Within Boltzmann equation in the hybrid HSE06, Cd$_2$SeS (P3m1) is found to have a share of the lattice thermal conductivity that is tunnelling between modes at 300 K by the Boltzmann equation in HSE06 of 1.00 %, a ratio of the best direction's lattice thermal conductivity to the worst's at 300 K by the Boltzmann equation in HSE06 of 1.02, a lattice thermal conductivity in its worst direction at 300 K by the Boltzmann equation in HSE06 of 10.12 W/(m K), a mean width of the phonons, as a share of their frequency, at 300 K by the Boltzmann equation in HSE06 of 2.00 % and a mean lattice thermal conductivity in HSE06 at 300 K of 10.19 W/(m K).

Within r2SCAN, palladium germanide (Pd$_3$Ge$_4$) (R$\bar{3}$m) is found to have a spread of the superconducting gap over the Fermi surface in r2SCAN, with any correction for spin-orbit coupling of 54 %, a London penetration depth without defects in r2SCAN, with any correction for spin-orbit coupling of 45 nm, a coherence length without defects in r2SCAN, with any correction for spin-orbit coupling of 86 nm, a product of λ and the phonons' mean square energy in r2SCAN, with any correction for spin-orbit coupling of 120 meV² and a logarithmic mean energy of the phonons that couple of 6.8 meV.

A (101)-oriented surface of chromium manganese boride (CrMnB$_3$) (Cmcm) was studied in r2SCAN, where its work function equals 4.89 eV.

Within HSE06, Ga2SnI6 (R3) is found to have a theoretical least direct gap of 2.68 eV.